DFT results

r2SCAN, for the best-conducting or the mean polarisation gives trigonal ErSiS (space group P3m1, no. 156) (remark: above a zero of ε1 at 2.12 eV that is too damped to count) a lowest plasmon energy for the most conductive or the average polarisation of 18.47 eV.
DFT-r2SCAN predicts that triclinic ZrSc7O4 (space group P1, no. 1) has a volume per atom of 15.6 Å³/atom.
DFT-HSE06 predicts that monoclinic Ru2Y5O12 (space group C2/m, no. 12) has a theoretical direct gap Eg^dir of 2.25 eV.
DFT-HSE06 gives triclinic W2OsTe4 (space group P1, no. 1) a theoretical direct gap Eg^dir of 1.05 eV.